formula & symmetry & theory & V/N [Å3/atom] \\
\hline
CsYTl2I6 & R3 & DFT-r2SCAN & 50.6 \\